First-principles data

HgF2 (mercury fluoride) [Fm-3m] / PET-OMAD-S (machine-learned potential) (remark: without LO-TO splitting) / highest-frequency Γ mode without LO–TO splitting: 230 cm⁻¹
SnCdPAs [R3m] / r²SCAN (remark: without LO-TO splitting) / highest-frequency Γ mode without LO–TO splitting: 328 cm⁻¹
POF [P21] / r2SCAN+D3(BJ) (remark: without LO-TO splitting) / highest-frequency Γ mode without LO–TO splitting: 936 cm⁻¹
Ga5N4As [Imm2] / GGA-PBEsol (remark: without LO-TO splitting) / highest-frequency Γ mode without LO–TO splitting: 633 cm⁻¹
Ni2In-type CoMnGe, (10-10) plane strained biaxially by +2.4%, remaining dimensions unchanged / r²SCAN (remark: without LO-TO splitting) / highest-frequency Γ mode without LO–TO splitting: 269 cm⁻¹
ordered In0.2Ga0.8P [R3m] / PET-MAD-S 1.6+D3(BJ) (machine-learned potential) (remark: without LO-TO splitting) / highest-frequency Γ mode without LO–TO splitting: 396 cm⁻¹
MoIr2Cu intermetallic [I4/mmm] / MACE-MPA-0 (machine-learned potential) (remark: without LO-TO splitting) / highest-frequency Γ mode without LO–TO splitting: 196 cm⁻¹
MgSnF6 (magnesium tin fluoride) [Fm-3m], P = 16 GPa / r²SCAN (remark: without LO-TO splitting) / highest-frequency Γ mode without LO–TO splitting: 802 cm⁻¹
Cd3Zn2Se3STe [Cm] / GGA-PBEsol (remark: without LO-TO splitting) / highest-frequency Γ mode without LO–TO splitting: 299 cm⁻¹
CdZn3SSeTe2 [Cm] / Stillinger-Weber (force field) (remark: without LO-TO splitting) / highest-frequency Γ mode without LO–TO splitting: 411 cm⁻¹
PbAg2Se2 [P-3m1] / BLYP (remark: without LO-TO splitting) / highest-frequency Γ mode without LO–TO splitting: 140 cm⁻¹
CuNa2SbS4 [I-42m] / HSEsol (remark: without LO-TO splitting) / highest-frequency Γ mode without LO–TO splitting: 375 cm⁻¹
MgScGa intermetallic [P63/mmc] / PET-OMat-S (machine-learned potential) (remark: without LO-TO splitting) / highest-frequency Γ mode without LO–TO splitting: 322 cm⁻¹
Cd2Hg2ZnS5 (cadmium mercury zinc sulfide) [R3m], (0001) biaxial strain, ε = -0.75% / r²SCAN (remark: without LO-TO splitting) / highest-frequency Γ mode without LO–TO splitting: 326 cm⁻¹
Ta2CrFe intermetallic [Fm-3m], (001) biaxial strain, ε = +1% / PET-OMat-S (machine-learned potential) (remark: without LO-TO splitting) / highest-frequency Γ mode without LO–TO splitting: 276 cm⁻¹
Ba2AlNbO6 (barium aluminum niobium oxide) [Fm-3m], uniaxially strained by +2.4% along [111] / r²SCAN (remark: without LO-TO splitting) / highest-frequency Γ mode without LO–TO splitting: 745 cm⁻¹